We ran PBEsol on K2GeClBr5 (space group I4mm) and found that its effective mass of electrons is 0.29 m_0.
We ran PBEsol on Bi2SbSe4 (space group Imma) and found that its volume is 28.8 Å³ per atom.
We ran HSE06 on spinel nickel orthogermanate (+1.5% uniaxial strain along [110]) and found that its ρ_calc is 6.021 g/cm^3, its mean nearest-neighbor separation is 1.857 Å, its distance from germanium to the closest atom in its first coordination shell is 1.776 Å, its maximum first-shell Ge–neighbour separation r_max is 1.779 Å and its strain averaged over the two transverse directions is -0.449 %.
We ran PBEsol+SOC on SrZnYTaO6 (space group F-43m) and found that its reciprocal of the direction-averaged inverse hole effective mass is 0.692 m_0.
We ran vdW-DF3-opt2 on CdSn2O2Br2 (space group C2/m) and found that its volume is 22.5 Å³ per atom.
When rock-salt rubidium fluoride (space group Fm-3m) (+2% uniaxial strain along [110], other dimensions held) is calculated with HSEsol, the theoretical band-gap energy is 7.50 eV. Measurements on unstrained RbF (Fm-3m) find a band gap of 10.0 eV (approximate value).
We ran r2SCAN on TiNi4Ag (space group F-43m) (at 10 GPa) and found that its cell length a is 6.550 Å, its ρ_calc is 9.231 g/cm^3, its mean nearest-neighbor separation is 2.447 Å and its ⟨dNN⟩ (Ag site, 16-fold coordination) is 2.745 Å.
When double perovskite Ba2CdWO6 (space group Fm-3m) is calculated with HSE06, the theoretical lowest direct bandgap is 4.339 eV.
We ran r2SCAN on β-magnesium pyrovanadate (+0.5% uniaxial strain along [010]) and found that its theoretical band-gap energy is 3.11 eV.
We ran HSE06 on Ag2ZnSiTe4 (space group I-42m) and found that its theoretical lowest direct bandgap is 0.919 eV.
We ran MACE-MPA-0 (machine-learned potential) on Fe2CoPt2Ni3 (space group Pmmm) (-0.75% uniaxial strain along [100]) and found that its E_strain is 0.450 meV per atom and its σ_uniaxial (tensile > 0) is -1.516 GPa.
We ran PBEsol on Zr3Pt2Si4 (space group C2/m) (+1.5% biaxial strain in the (010) plane, other dimensions held) and found that its theoretical band-gap energy is 0.00 eV.
We ran r2SCAN on Sc6CuTeSe (space group P-62m) and found that its volume is 20.9 Å³ per atom.
We ran AM05+SOC on Co4N (space group Pm-3m) (-1% uniaxial strain along [001]) and found that its magnetization M is 1.23 μB/atom.
We ran r2SCAN on NaMoIn2F6 (space group P4/mmm) (P4/mmm order with 67% unlike pairs) and found that its maximum site-projected spin moment is 2.552 μ_B and its relative energy vs. Fm-3m ordering is 64.41 meV per atom.
When Ti4GaC2Se (space group P-6m2) is calculated with MACE-MPA-0 (machine-learned potential) (remark: without LO-TO splitting), the top zone-centre optical mode is 506 cm⁻¹.
We ran MACE-MPA-0 (machine-learned potential) on Hf8GaN4 (space group I4/m) and found that its c11 is 180.0 GPa, its c12 is 183.7 GPa, its c13 is 109.4 GPa, its c33 is 312.1 GPa and its c44 is 94.96 GPa.
We ran SevenNet-0 (machine-learned potential) on GeSi3C3 (space group R3m) and found that its enthalpy of formation is 0.50 eV/atom.
We ran HSE03 on ethenetetracarbonitrile (space group P2_1/c) (at 4 GPa) and found that its theoretical band-gap energy is 2.56 eV.
When IrRh2Fe3Pd2 (space group Fmmm) is calculated with PBEsol, the ρ_calc is 12.19 g/cm^3, the mean nearest-neighbor separation is 2.654 Å, the cell length a is 7.488 Å, the b-axis length is 7.525 Å, the cell parameter along the c axis is 7.526 Å and the ⟨dNN⟩ (Pd site, 12-fold coordination) is 2.656 Å.
When La3Pd4Pb4 (space group Immm) is calculated with optB88-vdW, the average DOS within approximately ±0.4 eV of the Fermi level is 0.624 states/eV per atom.
When Cd3Be2Se4Te (space group Imm2) is calculated with PBEsol, the enthalpy of formation is -0.54 eV/atom.
When Lu6PtIn2 (space group P-62m) is calculated with r2SCAN, the volume is 25.9 Å³ per atom.
We ran PBEsol on Ge2Hg2S3Te (space group Cm) and found that its ⟨dNN⟩ (Hg site, 6-fold coordination) is 2.881 Å.
When AlCrNi2C (space group P4/mmm) is calculated with PET-OMat-S (machine-learned potential), the B0 is 196 GPa.
We ran HLE17 on Sr2ZnO2Cl2 (space group C2/m) and found that its effective mass of electrons is 0.52 m_0.
When Pd4Cd3Al (space group I4/mmm) is calculated with MACE-MPA-0 (machine-learned potential), the Voigt–Reuss–Hill shear modulus is 33.15 GPa, the E_Hill is 90.41 GPa, the c11 is 152.1 GPa, the c12 is 69.59 GPa, the c13 is 105.9 GPa and the c33 is 130.2 GPa.
When NiCoSi4 (space group R-3m) (on the lattice of IrCoSi4) is calculated with rSCAN, the average DOS within approximately ±0.4 eV of the Fermi level is 0.233 states/eV per atom.
We ran PBEsol on HgCd3Se2Te2 (space group P3m1) and found that its B0 is 46 GPa.
When In7GaSe4S4 (space group P3m1) (at 1 GPa) is calculated with evGW0@PBEsol, the theoretical band-gap energy is 1.31 eV.
We ran r2SCAN on KHfTe2 (space group R3m) and found that its theoretical band-gap energy is 0.00 eV.
When InAl4Sb2As3 (space group I-4m2) is calculated with HSE06 (remark: without LO-TO splitting), the top zone-centre optical mode is 366 cm⁻¹.